Computed values

| compound | symmetry | case | functional | remark | result |
|---|---|---|---|---|---|
| Sr4Cd3Ga | Pmm2 | - | DFT (r2SCAN) | - | elastic-constant Debye temperature T<sub>D</sub> 161.8 K |
| HfRhCoGa | F-43m | +1.2% shear strain between [110] and [001] | SevenNet-l3i5 (machine-learned potential) | - | strain-induced change in total energy 0.259 meV per atom; shear component of the stress tensor 0.466 GPa |
| ordered Zr<sub>0.75</sub>Ti<sub>0.25</sub>S<sub>2</sub> | #166 | at 2 GPa | HSE06+D3 | - | unit-cell edge length a 7.140 Å; c lattice constant 17.36 Å; mass per unit volume 3.757 g/cm3; average nearest-neighbor distance 2.471 Å; shortest bond length from Zr to its first coordination sphere 2.526 Å; d<sub>max</sub> from Zr to its first coordination shell 2.539 Å |
| Nb10 Pd1 Pt1 | #12 | - | DFT (PBEsol) | without LO-TO splitting | highest phonon wavenumber at q = 0 (without LO–TO splitting) 243 cm-1 |
| BaTa4O6 | P4/mmm | - | DFT (r2SCAN) | - | unit-cell edge length a 4.187 Å; c lattice constant 8.193 Å; mass per unit volume 11.06 g/cm3; average nearest-neighbor distance 2.166 Å |
| B20 PtAl | P213 | +0.5% uniaxial strain along [110] | MACE-MPA-0 (machine-learned potential) | - | cell volume per atom 14.7 Å^3/atom |
| Au1 O6 Sc3 | #2 | - | DFT (PBEsol) | - | unit-cell edge length a 3.267 Å; unit cell dimension b 5.272 Å; c lattice constant 6.751 Å; mass per unit volume 6.256 g/cm3; average nearest-neighbor distance 2.027 Å |
| Co2 Fe1 Mn1 Ni1 | #42 | biaxial ε<sub>∥</sub> = +2.4%, (001) plane | PBEsol+DMFT | - | max. long-lived d moment (PM state) 2.074 μB; highest instantaneous on-site magnetic moment of the d electrons 2.759 μB |
| Cd1 Mg2 Mn1 Se1 Te3 | #6 | keeping the Mg<sub>2</sub>CdHgSeTe<sub>3</sub> lattice | r2SCANh | - | net magnetization 0.62 Bohr magnetons per atom |
| Au3 Ga1 | #62 | - | DFT (LDA) | - | density of states within about 0.4 eV of the Fermi energy 0.250 states/eV per atom |
| Al3BAs3Sb | Amm2 | - | DFT (r2SCAN) | - | cell volume per atom 21.9 Å^3/atom |
| Co1 Ir2 Mn4 | #166 | - | PBEsol+DMFT | - | theoretical E<sub>g</sub> 0.00 eV |
| Al1 Zn4 Zr5 | #123 | - | DFT (r2SCAN) | - | density of states within about 0.2 eV of the Fermi energy 0.528 states/eV per atom |
| CTe2 | P42/mnm | at 1.5 GPa | HSE06+D3 | - | theoretical E<sub>g</sub> 0.73 eV |
| Ca1 Cu3 Te4 | #215 | - | SevenNet-l3i5 (machine-learned potential) | - | incompressibility 40 GPa |
| Mo1 Ti4 | #87 | [100] axis strained uniaxially by +1.5% | PET-OMat-S (machine-learned potential) | - | cell volume per atom 17.0 Å^3/atom |